compound  symmetry  system  theory  result
Ti2TaB6  P6/mmm  -  DFT-PBEsol  electronic DOS in a window of about ±0.2 eV centered on the Fermi energy 0.213 states/eV per atom; GH 255.3 GPa; Hill Young's modulus EH 589.8 GPa; stiffness matrix element C11 659.1 GPa; stiffness matrix element C12 97.60 GPa; stiffness matrix element C13 146.3 GPa
Si₅C  Imm2, orthorhombic  at a pressure of 6 GPa  DFT (LDA)  electronic DOS in a window of about ±0.2 eV centered on the Fermi energy 0.096 states/eV per atom; Drude plasma energy ħω_p averaged over directions 1.976 eV; orientationally averaged ρλ figure of merit 65.17 10⁻¹⁶ Ω m²